Calculated properties

Rb2CdNiF6 (space group Fm-3m, cubic) by PBEsol+DMFT (remark: not the ground state) => largest lasting magnetic moment of any d shell in the paramagnetic regime 1.933 Bohr magnetons, largest equal-time local magnetic moment of any d shell 1.950 Bohr magnetons
SrCoGa5 (space group P4/mmm) by PBEsol+DMFT => largest lasting magnetic moment of any d shell in the paramagnetic regime 0.113 Bohr magnetons, largest equal-time local magnetic moment of any d shell 1.395 Bohr magnetons